Compound  Case  Theory  Remark  log10 of the desorption rate constant in s⁻¹ at 200 °C  log10 of the desorption rate constant in s⁻¹ at 300 °C  log10 of the desorption rate constant in s⁻¹ at 400 °C
CHCCCH* on Mo(110)  -  detailed balance with unit sticking on r2SCAN+rVV10//rev-vdW-DF2  the same calculation in rev-vdW-DF2 missed its lab check on binding energies  -49.0  -37.2  -29.0
WOCl3 adsorbed on Si-terminated tetragonal WSi2(112)  -  detailed balance with unit sticking on rev-vdW-DF2  this method missed its lab check on binding energies; the surface itself rearranges; some starts fell apart, so it may be short-lived  -12.4  -6.8  -3.0
C2H4 adsorbed on Al/Rh-terminated RhAl(110)  -  detailed balance with unit sticking on rev-vdW-DF2  this method missed its lab check on binding energies  5.1  6.9  8.2
SiHI3 adsorbed on Si-terminated ZrSi2(021) (axes c < a < b)  -  detailed balance with unit sticking on optB88-vdW//rev-vdW-DF2  the same calculation in rev-vdW-DF2 missed its lab check on binding energies; some starts fell apart, so it may be short-lived  8.7  10.1  11.0
cyclic surface species [C(C(CH2)(CH3))CHCHC(CH3)CHCH] on Ru(10-15)  -  detailed balance with unit sticking on RPBE//rev-vdW-DF2  the same calculation in rev-vdW-DF2 missed its lab check on binding energies  1.9  5.0  7.2
Co(EtCp)2 adsorbed on Al/Co-terminated CoAl(110)  -  detailed balance with unit sticking on rev-vdW-DF2  this method missed its lab check on binding energies  1.4  4.5  6.7
Zn(C2H5)F* on Ir(111)  -  detailed balance with unit sticking on rev-vdW-DF2  this method missed its lab check on binding energies; some starts fell apart, so it may be short-lived  2.3  4.6  6.2
AlCl* on W(110)  -  detailed balance with unit sticking on r2SCAN+rVV10//rev-vdW-DF2  the same calculation in rev-vdW-DF2 missed its lab check on binding energies  -19.6  -13.5  -9.3
Cl adatom on Al-terminated Al3Ti(110)  -  detailed balance with unit sticking on rev-vdW-DF2  this method missed its lab check on binding energies  -24.9  -18.1  -13.4
CH3CCH* on Co(0001)  -  detailed balance with unit sticking on rev-vdW-DF2  this method missed its lab check on binding energies  -12.2  -7.0  -3.5
CH4* on the Si-terminated hexagonal MoSi2(10-11) surface  -  detailed balance with unit sticking on optB88-vdW//rev-vdW-DF2  the same calculation in rev-vdW-DF2 missed its lab check on binding energies  10.8  11.0  11.1
C2H2 on a NiSi(010) surface terminated by both Ni and Si atoms (indexed with b < a < c)  -  detailed balance with unit sticking on optB88-vdW//rev-vdW-DF2  the same calculation in rev-vdW-DF2 missed its lab check on binding energies  -10.7  -5.9  -2.5
SiH2Cl2 on Si-terminated HfSi(210) (b < c < a setting)  -  detailed balance with unit sticking on r2SCAN+rVV10//rev-vdW-DF2  the same calculation in rev-vdW-DF2 missed its lab check on binding energies  -1.4  1.7  3.9
CO adsorbed on Si-terminated Mo3Si(110)  -  detailed balance with unit sticking on optB88-vdW//rev-vdW-DF2  the same calculation in rev-vdW-DF2 missed its lab check on binding energies  -1.1  1.8  3.8
CHF3 adsorbed on Rh(111)  -  detailed balance with unit sticking on optB88-vdW//rev-vdW-DF2  the same calculation in rev-vdW-DF2 missed its lab check on binding energies  12.6  12.8  13.0
adsorbed acacH on Cu(111)  Hacac: acetylacetone (enol)  detailed balance with unit sticking on r2SCAN+rVV10//rev-vdW-DF2  the same calculation in rev-vdW-DF2 missed its lab check on binding energies  8.3  9.6  10.6
surface-bound CoH(PF3)4 on silicon-terminated CoSi2(111)  -  detailed balance with unit sticking on rev-vdW-DF2  this method missed its lab check on binding energies  12.4  13.2  13.8
Al(C2H5)Br2 adsorbed on Al-terminated γ-TiAl(110)  -  detailed balance with unit sticking on optB88-vdW//rev-vdW-DF2  the same calculation in rev-vdW-DF2 missed its lab check on binding energies  -1.6  1.8  4.1
CH3CH2CH2CH3 adsorbed on Al-terminated θ-CuAl2(001)  -  detailed balance with unit sticking on r2SCAN+rVV10//rev-vdW-DF2  the same calculation in rev-vdW-DF2 missed its lab check on binding energies  12.1  12.6  12.9
AlH2(acac) adsorbate on Ni(111)  acac: acetylacetonate  detailed balance with unit sticking on rev-vdW-DF2  this method missed its lab check on binding energies; a bond is so stretched that an adsorbate may be little more than its pieces; a pose with a barely broken bond is lower; some starts fell apart, so it may be short-lived  -4.1  -0.1  2.6
surface-bound CH3CHCH2 on aluminum-terminated RuAl(100)  -  detailed balance with unit sticking on optB88-vdW//rev-vdW-DF2  the same calculation in rev-vdW-DF2 missed its lab check on binding energies  7.3  9.0  10.2
Al(CH3)2Cp adsorbed on Al/Ni-terminated NiAl(110)  -  detailed balance with unit sticking on r2SCAN+rVV10//rev-vdW-DF2  the same calculation in rev-vdW-DF2 missed its lab check on binding energies  2.0  5.0  7.0
C2H4 adsorbed on Si-terminated C54-TiSi2(111)  -  detailed balance with unit sticking on r2SCAN+rVV10//rev-vdW-DF2  the same calculation in rev-vdW-DF2 missed its lab check on binding energies  6.9  8.7  9.9
SiH3OH* on mixed Ru/Si-terminated RuSi(110) (CsCl structure)  -  detailed balance with unit sticking on optB88-vdW//rev-vdW-DF2  the same calculation in rev-vdW-DF2 missed its lab check on binding energies  0.8  3.6  5.6
surface-bound SiCl3OCH3 on silicon-terminated NbSi2(10-12)  -  detailed balance with unit sticking on r2SCAN+rVV10//rev-vdW-DF2  the same calculation in rev-vdW-DF2 missed its lab check on binding energies  12.2  12.9  13.4
Hacac adsorbed on Si-terminated PtSi(011) (axes b < a < c)  Hacac: acetylacetone (enol)  detailed balance with unit sticking on optB88-vdW//rev-vdW-DF2  the same calculation in rev-vdW-DF2 missed its lab check on binding energies  -2.5  1.1  3.7
Si/Ti-terminated Ti5Si3(0001) with adsorbed SiI2  -  detailed balance with unit sticking on RPBE//rev-vdW-DF2  the same calculation in rev-vdW-DF2 missed its lab check on binding energies; the program warned about an electronic state; some starts fell apart, so it may be short-lived  -11.4  -6.4  -2.9
Co/Si-terminated CoSi(100) with adsorbed CH3OH  -  detailed balance with unit sticking on r2SCAN+rVV10//rev-vdW-DF2  the same calculation in rev-vdW-DF2 missed its lab check on binding energies; the slab's lower magnetic state isn't used  6.4  8.1  9.2
Al/Sc-terminated Al3Sc(111) with adsorbed NO  -  detailed balance with unit sticking on r2SCAN+rVV10//rev-vdW-DF2  the same calculation in rev-vdW-DF2 missed its lab check on binding energies  -16.7  -10.8  -6.7
Al(Me-amd)I2 adsorbed on Al/Ir-terminated IrAl(110)  Me-amd: N,N'-dimethylacetamidinate  detailed balance with unit sticking on rev-vdW-DF2  this method missed its lab check on binding energies; an adsorbate has partly split; some starts fell apart, so it may be short-lived  -5.5  -0.9  2.4
Sc(acac)3 adsorbed on Sc/Si-terminated ScSi(010) (axes c < a < b)  acac: acetylacetonate  detailed balance with unit sticking on r2SCAN+rVV10//rev-vdW-DF2  the same calculation in rev-vdW-DF2 missed its lab check on binding energies; the program warned about an electronic state  -38.0  -27.4  -20.1
Ni(dmap)2 adsorbed on Ni-terminated δ-Ni2Si(100) (axes b < a < c)  dmap: 1-dimethylamino-2-propoxide  detailed balance with unit sticking on optB88-vdW//rev-vdW-DF2  the same calculation in rev-vdW-DF2 missed its lab check on binding energies  -10.5  -5.5  -1.9